Simulation summary

formula; space group; theory; result
CaAs2O6; P-31m; PBEsol; "single-crystal elastic constant C33 145.7 GPa; single-crystal elastic constant C44 49.94 GPa; isotropic Poisson ratio (VRH) 0.274; speed of sound (longitudinal, polycrystalline) 6.867 km/s; transverse elastic wave velocity in the polycrystal 3.831 km/s; Θ_D (elastic) 559.7 K"
Sc3Zn2Ge; P-3m1; HSE06; "single-crystal elastic constant C33 175.4 GPa; single-crystal elastic constant C44 37.21 GPa; isotropic Poisson ratio (VRH) 0.265; speed of sound (longitudinal, polycrystalline) 5.376 km/s; transverse elastic wave velocity in the polycrystal 3.042 km/s; Θ_D (elastic) 380.4 K"
platinum silicide PtSi; P4/nmm, #129; PBEsol; "single-crystal elastic constant C33 440.8 GPa; single-crystal elastic constant C44 98.10 GPa; isotropic Poisson ratio (VRH) 0.316; speed of sound (longitudinal, polycrystalline) 4.942 km/s; transverse elastic wave velocity in the polycrystal 2.562 km/s; Θ_D (elastic) 351.4 K"
Nb4ZnC2S; P-6m2, #187; PBEsol; "single-crystal elastic constant C33 255.4 GPa; single-crystal elastic constant C44 121.4 GPa; isotropic Poisson ratio (VRH) 0.256; speed of sound (longitudinal, polycrystalline) 6.672 km/s; transverse elastic wave velocity in the polycrystal 3.819 km/s; Θ_D (elastic) 526.9 K"
TaWSSe3; P3m1, #156; rVV10; "single-crystal elastic constant C33 57.73 GPa; single-crystal elastic constant C44 10.16 GPa; isotropic Poisson ratio (VRH) 0.265"
Hf2GaC; P63/mmc; HSE06; "single-crystal elastic constant C33 276.0 GPa; single-crystal elastic constant C44 108.1 GPa; isotropic Poisson ratio (VRH) 0.191; speed of sound (longitudinal, polycrystalline) 5.215 km/s; transverse elastic wave velocity in the polycrystal 3.222 km/s; Θ_D (elastic) 417.1 K"
magnesium bismuth oxide Mg4Bi2O; I4/mmm, #139; HSE06; "single-crystal elastic constant C33 107.6 GPa; single-crystal elastic constant C44 24.31 GPa; isotropic Poisson ratio (VRH) 0.286; speed of sound (longitudinal, polycrystalline) 4.008 km/s; transverse elastic wave velocity in the polycrystal 2.194 km/s; Θ_D (elastic) 267.3 K"
CaMg2NP; P4/mmm, #123; PBEsol; "single-crystal elastic constant C33 178.2 GPa; single-crystal elastic constant C44 59.46 GPa; isotropic Poisson ratio (VRH) 0.174; speed of sound (longitudinal, polycrystalline) 8.084 km/s; transverse elastic wave velocity in the polycrystal 5.080 km/s; Θ_D (elastic) 656.3 K"
tin selenide Sn2Se3; R-3m, #166; optB88-vdW; "single-crystal elastic constant C33 39.17 GPa; single-crystal elastic constant C44 3.76 GPa; isotropic Poisson ratio (VRH) 0.378"
intermetallic Mg3Sc4Ru; P4/mmm, #123; HSE06; "single-crystal elastic constant C33 71.27 GPa; single-crystal elastic constant C44 57.19 GPa; isotropic Poisson ratio (VRH) 0.236; speed of sound (longitudinal, polycrystalline) 5.841 km/s; transverse elastic wave velocity in the polycrystal 3.435 km/s; Θ_D (elastic) 405.6 K"
Ga2AlAsN2; P3m1, #156; PBEsol; "single-crystal elastic constant C33 235.5 GPa; single-crystal elastic constant C44 25.37 GPa; isotropic Poisson ratio (VRH) 0.339; theoretical Vickers hardness (H_v, empirical model) 6.330 GPa; speed of sound (longitudinal, polycrystalline) 5.720 km/s; transverse elastic wave velocity in the polycrystal 2.825 km/s"
La2Si2Te; R-3m; HSE06; "single-crystal elastic constant C33 133.6 GPa; single-crystal elastic constant C44 53.93 GPa; isotropic Poisson ratio (VRH) 0.334; speed of sound (longitudinal, polycrystalline) 4.173 km/s; transverse elastic wave velocity in the polycrystal 2.085 km/s; Θ_D (elastic) 234.4 K"